Simulation summary

Task: estimate the PET-OMAD-S (machine-learned potential) result for orthorhombic HYO<sub>2</sub> [Pmn2<sub>1</sub>].
Answer: volume 11.2 Å³/atom